{"formula": "α-quartz SiO2", "case": "nearest-neighbor Cu(i)–C(O) pair, minimum-energy configuration at every charge state", "xc": "HSEsol", "remark": "not checked against measurements", "relaxation volume ΔV_rel of the 0 charge state [Å^3]": 26.8}
{"formula": "β-Ga2O3", "sg": "C2/m", "case": "Ca on Ga's site next to Fe on Ga's site, in its lowest form at each charge", "xc": "HSE06", "remark": "not checked against measurements", "ΔV_rel (q = +1, EF = EV) [Å^3]": 8.4, "Ω_rel for q = +1 with EF at the conduction-band minimum [Å^3]": 15.8}
{"formula": "C", "sg": "Fd-3m, cubic", "case": "nearest-neighbor V(C)–Se(C) pair, at the global minimum of its migration energy profile", "xc": "r2SCAN", "remark": "depends on the cell's size; a rival form or path lies close; this method missed its lab check", "relaxation volume ΔV_rel of the 0 charge state [Å^3]": 5.2}
{"formula": "alpha-BeO", "case": "nearest-neighbor V(Be)–Ti(Be) pair, at the global minimum of its migration energy profile", "xc": "r2SCAN", "remark": "a rival form or path lies close; not checked against measurements", "relaxation volume ΔV_rel of the 0 charge state [Å^3]": 8.4}
{"formula": "zincblende BN", "case": "nearest-neighbor V(N)–Si(B) pair, minimum-energy configuration at every charge state", "xc": "r2SCAN", "remark": "not checked against measurements", "ΔV_rel (q = +2, EF = EV) [Å^3]": 5.1, "Ω_rel for q = +2 with EF at the conduction-band minimum [Å^3]": 6.2, "gradient of formation energy against tensile biaxial strain, (001) plane, charge +2, p-type limit (EF at VBM) [meV/%]": -198, "rate of change of the formation energy with uniaxial-stress tensile strain along [110], q = +2, Fermi energy at the valence band edge, lowest value over orientations [meV/%]": -149, "maximum strain derivative of the defect formation energy over orientations, uniaxial tension along [110], charge state +2, Fermi level at the VBM [meV/%]": -50}
{"formula": "bixbyite Y2O3", "case": "Co(Y), minimum-energy configuration at every charge state", "xc": "r2SCAN", "remark": "not checked against measurements", "ΔV_rel (q = -1, EF = EV) [Å^3]": -6.2, "Ω_rel for q = -1 with EF at the conduction-band minimum [Å^3]": -10.6}
{"formula": "4H-SiC", "sg": "P6_3mc, hexagonal", "case": "nearest-neighbor Be(Si)–Be(Si) pair, minimum-energy configuration at every charge state", "xc": "r2SCAN", "remark": "the pair may not be bound; not checked against measurements", "ΔV_rel (q = -2, EF = EV) [Å^3]": -0.8, "Ω_rel for q = -2 with EF at the conduction-band minimum [Å^3]": -1.5, "gradient of formation energy against tensile biaxial strain, (001) plane, charge -2, p-type limit (EF at VBM) [meV/%]": 126, "rate of change of the formation energy with uniaxial-stress tensile strain along [100], q = -2, Fermi energy at the valence band edge, lowest value over orientations [meV/%]": 17, "maximum strain derivative of the defect formation energy over orientations, uniaxial tension along [100], charge state -2, Fermi level at the VBM [meV/%]": 110}
{"formula": "alpha-Al2O3", "sg": "R-3c", "case": "Ga on Al's site next to interstitial O, in its lowest form at each charge", "xc": "DD-r²SCAN", "remark": "not checked against measurements", "ΔV_rel (q = +1, EF = EV) [Å^3]": 12.1, "Ω_rel for q = +1 with EF at the conduction-band minimum [Å^3]": 20.2}
{"formula": "w-AlN", "case": "nearest-neighbor Sc(Al)–S(N) pair, minimum-energy configuration at every charge state", "xc": "DD-r²SCAN", "remark": "not checked against measurements", "relaxation volume ΔV_rel of the 0 charge state [Å^3]": 20.0, "dE_f/dε for biaxial strain in the (001) plane, tension positive, q = 0 [meV/%]": -471, "strain derivative of the defect formation energy for uniaxial stress along [100] (tensile strain positive), charge state 0, minimum over defect orientations [meV/%]": -188, "strain sensitivity of the defect formation energy under [100] uniaxial tensile stress, signed maximum over orientations (q = 0) [meV/%]": -157}
{"formula": "HfO2", "sg": "Pca2_1, orthorhombic", "case": "nearest-neighbor Ta(Hf)–Al(Hf) pair, minimum-energy configuration at every charge state", "xc": "HSE06", "remark": "not checked against measurements", "ΔV_rel (q = -1, EF = EV) [Å^3]": -3.4, "Ω_rel for q = -1 with EF at the conduction-band minimum [Å^3]": -4.8}
{"formula": "zincblende GaSb", "sg": "F-43m, cubic", "case": "nearest-neighbor H(i)–V(Sb) pair, minimum-energy configuration at every charge state", "xc": "DD-r²SCAN", "remark": "not checked against measurements", "ΔV_rel (q = +2, EF = EV) [Å^3]": 17.1, "Ω_rel for q = +2 with EF at the conduction-band minimum [Å^3]": 63.5, "gradient of formation energy against tensile biaxial strain, (001) plane, charge +2, p-type limit (EF at VBM) [meV/%]": -68, "rate of change of the formation energy with uniaxial-stress tensile strain along [110], q = +2, Fermi energy at the valence band edge, lowest value over orientations [meV/%]": -36, "maximum strain derivative of the defect formation energy over orientations, uniaxial tension along [110], charge state +2, Fermi level at the VBM [meV/%]": -30}
{"formula": "A-La2O3", "case": "nearest-neighbor Sr(La)–Si(La) pair, minimum-energy configuration at every charge state", "xc": "DD-r²SCAN", "remark": "not checked against measurements", "ΔV_rel (q = -2, EF = EV) [Å^3]": 7.1, "Ω_rel for q = -2 with EF at the conduction-band minimum [Å^3]": 6.1, "gradient of formation energy against tensile biaxial strain, (001) plane, charge -2, p-type limit (EF at VBM) [meV/%]": -92, "rate of change of the formation energy with uniaxial-stress tensile strain along [100], q = -2, Fermi energy at the valence band edge, lowest value over orientations [meV/%]": -23, "maximum strain derivative of the defect formation energy over orientations, uniaxial tension along [100], charge state -2, Fermi level at the VBM [meV/%]": -11}
{"formula": "rhombohedral LaAlO3", "sg": "R-3c, rhombohedral", "case": "Be(i), at the global minimum of its migration energy profile", "xc": "HSE06", "remark": "rough, as the host's stress is far from linear; a rival form or path lies close; not checked against measurements", "ΔV_rel (q = +2, EF = EV) [Å^3]": 11.3, "Ω_rel for q = +2 with EF at the conduction-band minimum [Å^3]": 8.4}
{"formula": "β-Si3N4", "sg": "P63/m", "case": "Hf on Si's site next to Hf on Si's site, in its lowest form at each charge", "xc": "r2SCAN", "remark": "not checked against measurements", "relaxation volume ΔV_rel of the 0 charge state [Å^3]": 23.5, "dE_f/dε for biaxial strain in the (001) plane, tension positive, q = 0 [meV/%]": -439, "strain derivative of the defect formation energy for uniaxial stress along [100] (tensile strain positive), charge state 0, minimum over defect orientations [meV/%]": -173, "strain sensitivity of the defect formation energy under [100] uniaxial tensile stress, signed maximum over orientations (q = 0) [meV/%]": -71}
{"formula": "wurtzite ZnO", "sg": "P63mc", "case": "S on O's site, in its lowest form at each charge", "xc": "r2SCAN", "remark": "not checked against measurements", "relaxation volume ΔV_rel of the 0 charge state [Å^3]": 11.8, "dE_f/dε for biaxial strain in the (001) plane, tension positive, q = 0 [meV/%]": -103, "∂E_form/∂ε for [100] uniaxial loading with free lateral relaxation, tensile strain positive, charge 0 [meV/%]": -27}
{"formula": "HfZrO4", "sg": "Pc, monoclinic", "case": "nearest-neighbor Si(Hf)–Al(Hf) pair, alloy with ordered site occupancies, energetically preferred defect structure taken separately for each charge", "xc": "HSE06", "remark": "not checked against measurements", "ΔV_rel (q = -1, EF = EV) [Å^3]": 1.4, "Ω_rel for q = -1 with EF at the conduction-band minimum [Å^3]": -0.3, "gradient of formation energy against tensile biaxial strain, (001) plane, charge -1, p-type limit (EF at VBM) [meV/%]": -98, "strain derivative of the defect formation energy under uniaxial tension along [100], charge state -1, Fermi level at the VBM [meV/%]": -86}
{"formula": "tetragonal GeO2", "case": "nearest-neighbor As(Ge)–Al(Ge) pair, minimum-energy configuration at every charge state", "xc": "r2SCAN", "remark": "not checked against measurements", "relaxation volume ΔV_rel of the 0 charge state [Å^3]": -1.6, "dE_f/dε for biaxial strain in the (001) plane, tension positive, q = 0 [meV/%]": 18, "∂E_form/∂ε for [100] uniaxial loading with free lateral relaxation, tensile strain positive, charge 0 [meV/%]": 5}
{"formula": "MgO", "sg": "Fm-3m, cubic", "case": "nearest-neighbor V(Mg)–Sc(Mg) pair, minimum-energy configuration at every charge state", "xc": "r2SCAN", "remark": "not checked against measurements", "ΔV_rel (q = -1, EF = EV) [Å^3]": 5.3, "Ω_rel for q = -1 with EF at the conduction-band minimum [Å^3]": -4.5, "min. slope of formation energy vs. (001) biaxial tensile strain across orientational variants of the defect, q = -1, EF = VBM [meV/%]": -82, "max. slope of formation energy vs. (001) biaxial tensile strain across orientational variants of the defect, q = -1, EF = VBM [meV/%]": -65, "rate of change of the formation energy with uniaxial-stress tensile strain along [110], q = -1, Fermi energy at the valence band edge, lowest value over orientations [meV/%]": -39, "maximum strain derivative of the defect formation energy over orientations, uniaxial tension along [110], charge state -1, Fermi level at the VBM [meV/%]": -26}
{"formula": "baddeleyite (ZrO2)", "case": "nearest-neighbor Nb(Zr)–Ge(Zr) pair, minimum-energy configuration at every charge state", "xc": "r2SCAN", "remark": "not checked against measurements", "ΔV_rel (q = +1, EF = EV) [Å^3]": -7.7, "Ω_rel for q = +1 with EF at the conduction-band minimum [Å^3]": -7.6, "gradient of formation energy against tensile biaxial strain, (001) plane, charge +1, p-type limit (EF at VBM) [meV/%]": 301, "strain derivative of the defect formation energy under uniaxial tension along [100], charge state +1, Fermi level at the VBM [meV/%]": 91}
{"formula": "zinc-blende GaAs", "sg": "F-43m", "case": "Cu on Ga's site next to N on As's site, in its lowest form at each charge", "xc": "HSE06", "remark": "the spin is unsure", "relaxation volume ΔV_rel of the 0 charge state [Å^3]": -33.7, "dE_f/dε for biaxial strain in the (001) plane, tension positive, q = 0 [meV/%]": 175, "strain derivative of the defect formation energy for uniaxial stress along [110] (tensile strain positive), charge state 0, minimum over defect orientations [meV/%]": 54, "strain sensitivity of the defect formation energy under [110] uniaxial tensile stress, signed maximum over orientations (q = 0) [meV/%]": 117}
{"formula": "bixbyite In2O3", "case": "nearest-neighbor Mo(In)–C(O) pair, minimum-energy configuration at every charge state", "xc": "HSE06", "remark": "not checked against measurements", "ΔV_rel (q = +1, EF = EV) [Å^3]": -1.9, "Ω_rel for q = +1 with EF at the conduction-band minimum [Å^3]": 4.1, "min. slope of formation energy vs. (001) biaxial tensile strain across orientational variants of the defect, q = +1, EF = VBM [meV/%]": 17, "max. slope of formation energy vs. (001) biaxial tensile strain across orientational variants of the defect, q = +1, EF = VBM [meV/%]": 25, "rate of change of the formation energy with uniaxial-stress tensile strain along [110], q = +1, Fermi energy at the valence band edge, lowest value over orientations [meV/%]": -19, "maximum strain derivative of the defect formation energy over orientations, uniaxial tension along [110], charge state +1, Fermi level at the VBM [meV/%]": 30}
{"formula": "TaN", "sg": "P-6m2, hexagonal", "case": "I trapped at a vacancy of Ta, 6 N and 8 Ta around the iodine atom", "xc": "r2SCAN", "remark": "rough, from a coarse k-mesh", "trace of the relaxation volume tensor [Å^3]": 7.6}
{"formula": "diamond cubic Si", "sg": "Fd-3m, cubic", "case": "nearest-neighbor Sn(Si)–Ga(Si) pair, minimum-energy configuration at every charge state", "xc": "DD-r²SCAN", "remark": "the pair may not be bound", "ΔV_rel (q = -1, EF = EV) [Å^3]": 14.0, "Ω_rel for q = -1 with EF at the conduction-band minimum [Å^3]": 16.8, "gradient of formation energy against tensile biaxial strain, (001) plane, charge -1, p-type limit (EF at VBM) [meV/%]": -110, "rate of change of the formation energy with uniaxial-stress tensile strain along [110], q = -1, Fermi energy at the valence band edge, lowest value over orientations [meV/%]": -53, "maximum strain derivative of the defect formation energy over orientations, uniaxial tension along [110], charge state -1, Fermi level at the VBM [meV/%]": -50}
{"formula": "zinc-blende GaP", "sg": "F-43m", "case": "Cd on Ga's site next to a vacancy of Ga, in its lowest form at each charge", "xc": "HSE06", "remark": "the pair may not be bound; an unsure charge correction; not checked against measurements", "ΔV_rel (q = -4, EF = EV) [Å^3]": -1.8, "Ω_rel for q = -4 with EF at the conduction-band minimum [Å^3]": 11.1}